Task: estimate the r2SCAN+D3(BJ)-ATM result for In4Ga4As4BiSb3 (R3m).
Answer: mixing enthalpy with respect to R3m InGaAsBi and R3m InGaAsSb 1.909 meV/atom